{"compound": "Fe₂TeO₆", "space_group": "P2₁, No. 4", "method": "r²SCAN+rVV10", "volumetric mass density [g/cm³]": 5.84, "energy of cohesion [eV/atom]": 4.72}
{"compound": "CuK₃S₂", "space_group": "P4₂/mcm, No. 132", "method": "HSEsol", "volume [Å^3/atom]": 29.2}
{"compound": "NdPrN₂", "space_group": "R3̄m, No. 166", "method": "r²SCAN+rVV10", "volumetric mass density [g/cm³]": 7.50, "decomposition energy (negative if stable) [meV atom⁻¹]": 3}
{"compound": "Cd2Mn3O8", "space_group": "C2/m", "method": "GGA-PBE", "volumetric mass density [g/cm³]": 5.72, "decomposition energy (negative if stable) [meV atom⁻¹]": -38, "energy of cohesion [eV/atom]": 4.48}